Calculated properties

Na2HPO3·5H2O (Pmn2_1, No. 31); r2SCAN+rVV10; formation energy: -1.38 eV/atom; vs experiment: formation enthalpy -684.2 kcal/mol for Na2HPO3(H2O)5 (298 K)
yttrium aluminum sulfide (Y4Al2S) (C2/m, No. 12); r²SCAN; volume: 25.5 Å³/atom
yttrium rhodium antimonide (Y2Rh3Sb) (P6_3/mmc, No. 194); r²SCAN; quadrupole coupling size (Sb): 31.2 MHz; highest NQR line (Sb): 9.36 MHz
strontium magnesium zinc germanide (Sr2MgZn4Ge3) (P-4m2, No. 115); r²SCAN; formation energy: -0.41 eV/atom
C12H18N2Zn (P-1, No. 2); r2SCAN+rVV10; distance to the next valence band: 0.06 eV
KScSe2 (R-3m); r2SCAN+rVV10; formation energy: -1.89 eV/atom
barium iridium silicide (BaIr2Si2) (I4/mmm, No. 139); r²SCAN; absorption of a small sphere in water (400 to 700 nm): 18 μm²/μm³; absorption of a small sphere in water (700 to 1350 nm): 5.8 μm²/μm³
Sc-Ni-Zn compound Sc2NiZn16 (R3m, No. 160); r²SCAN; elastic constant (C11): 173 GPa; elastic constant (C12): 71.5 GPa; elastic constant (C13): 60.3 GPa; elastic constant (C33): 185 GPa; elastic constant (C44): 46.5 GPa; elastic constant (C14): -4.2 GPa